First-principles data

| formula | symmetry | method | result |
|---|---|---|---|
| monoclinic potassium sulfhydrate | P21/m | HSEsol | computed E_g (direct) 4.372 eV |
| hexagonal titanium(IV) carbide | P6/mmm | DFT-PBEsol | ρ_0 × λ (∥ c) 11.99 10⁻¹⁶ Ω m² |